DFT results

Within PBE, a neutral silicon vacancy in SiC (I-4m2, tetragonal) (32-atom simulation cell, +1% equibiaxial strain parallel to (001)) is found to have a total spin magnetic moment of the cell of 2 μB and a largest single-site spin moment (m_max) of 0.239 μB.

Within PET-OMAD-S (machine-learned potential), the (010) surface of Hf3Zr2N5 (Immm) (9.0 Å film) is found to have a surface energy σ of 1.41 J/m2.

Within r2SCAN, substitutional gold on the nickel site (site 1 of 2) in Ni2HfTiO6 (R3, rhombohedral) (1 of 8 replaced) is found to have a total spin magnetic moment of the cell of 15 μB and a largest single-site spin moment (m_max) of 1.687 μB.

A neutral rhodium vacancy in antifluorite Rh2P (supercell size: 24 atoms) was studied in PBE, where its density of states within about 0.4 eV of the Fermi energy equals 0.355 states/eV per atom.